Simulation summary

[HSE06] copper tungsten selenide (space group P4̄2m): theoretical monolayer band gap = 2.05 eV